With DFT (LDA), we obtain for CuAgWS$_{4}$ [I222] an electron effective mass of 0.62 mₑ.
With DFT-HSE06, we obtain for HgGeF6 [R-3] an electron effective mass of 0.56 mₑ.
Calculations on Sr$_{2}$CaSnTeSe$_{3}$ [Pm] with DFT-r2SCAN (remark: doubtful) yield an electron effective mass of 0.32 mₑ.
With r2SCAN+D3(BJ), we obtain for In2BiSbSe4Te2 [Cm] (remark: doubtful) an electron effective mass of 0.26 mₑ.
Calculations on ordered AgAuBr$_{1.5}$Cl$_{2.5}$ [P1] with rVV10 yield an electron effective mass of 1.16 mₑ.
Calculations on CsCuCl$_{2}$ [P4/nmm] with LAK yield an electron effective mass of 0.34 mₑ.
With DFT-HSE06, we obtain for Sc4S3O4 [Amm2] (remark: doubtful) an electron effective mass of 0.32 mₑ.
Calculations on Ba$_{2}$SnF$_{6}$ [Immm] with MS0 yield an electron effective mass of 0.98 mₑ.